DFT results

At the DFT (PBE) level, TiTaC2 in R3m (-1% isotropic strain within the (0001) plane) shows an ε⊥ (normal to the (0001) plane) of 0.938 %.
At the vdW-DF-cx level, MgBe2As2 in P-3m1 shows a ΔHf of -0.33 eV atom⁻¹.
According to DFT (PBEsol), FeGe2SeTe2 in P3m1 (remark: not the ground state) has a V/N of 22.0 Å³/atom.
At the MACE-MPA-0 (machine-learned potential) level, RuBC in P-6m2 (remark: doubtful: it relaxed to a cell whose proportions differ from the given one's by over 8%) shows a V/N of 8.5 Å³/atom.